DFT results

DD-PBE0 on HSE06 geometries predicts that the point defect Ga_N in gallium nitride GaN (charge -1, spin 1/2, about Cs symmetry, nucleus: Ga with 4 N at 1.92 to 1.96 Å, 4.99 Å from the atom with the most spin, mean of 2 alike) has an e²qQ/h for ⁶⁹Ga of 5.88 MHz and an integrated spin magnetization in the atom's Voronoi volume of 0.007 electrons.
HSE gives Mg on Ga's site in β-Ga2O3 in C2/m (charge 0, spin 1/2, on the Ga site with 6 O at a mean 2.00 Å, about C1 symmetry, nucleus: Ga with 4 O at 1.81 to 1.92 Å, 1.92 Å from the atom with the most spin) an e²qQ/h for ⁶⁹Ga of 34.1 MHz, an EFG asymmetry (Vxx − Vyy)/Vzz of 0.27, an integrated spin magnetization in the atom's Voronoi volume of -0.006 electrons, a s-orbital spin population in the atom's PAW sphere of -0.004 electrons, a l = 1 component of the spin population in the atom's PAW sphere of -0.010 electrons and a d-orbital spin population in the atom's PAW sphere of 0.005 electrons.